DFT results

Q: What does r2SCAN, harmonic give for K3BaHTe2 (I4mm) (element: Ba)?
A: The r2SCAN frequency of the lowest optical mode at Γ (imaginary modes shown as negative) is 44 cm⁻¹, the max. phonon frequency at q = 0 (r2SCAN, without NAC) is 739 cm⁻¹, the r2SCAN minimum phonon frequency ω_min over cell-doubling modes (< 0 if imaginary) is 26 cm⁻¹, the phonon ω_min (r2SCAN, negative if imaginary, else 0) is 0 cm⁻¹, the max. phonon freq. (r2SCAN) is 803 cm⁻¹ and the average phonon frequency (r2SCAN) is 180 cm⁻¹.

Q: What does r2SCAN, harmonic give for SrS3 (P-421m) (element: Sr)?
A: The r2SCAN frequency of the lowest optical mode at Γ (imaginary modes shown as negative) is 79 cm⁻¹, the max. phonon frequency at q = 0 (r2SCAN, without NAC) is 465 cm⁻¹, the r2SCAN minimum phonon frequency ω_min over cell-doubling modes (< 0 if imaginary) is 45 cm⁻¹, the phonon ω_min (r2SCAN, negative if imaginary, else 0) is 0 cm⁻¹, the max. phonon freq. (r2SCAN) is 471 cm⁻¹ and the average phonon frequency (r2SCAN) is 196 cm⁻¹.

Q: What does r2SCAN, harmonic give for K2BaBiH (P4/mmm) (element: Ba)?
A: The r2SCAN frequency of the lowest optical mode at Γ (imaginary modes shown as negative) is 53 cm⁻¹, the max. phonon frequency at q = 0 (r2SCAN, without NAC) is 749 cm⁻¹, the r2SCAN minimum phonon frequency ω_min over cell-doubling modes (< 0 if imaginary) is -25 cm⁻¹, the phonon ω_min (r2SCAN, negative if imaginary, else 0) is -25 cm⁻¹ and the max. phonon freq. (r2SCAN) is 825 cm⁻¹.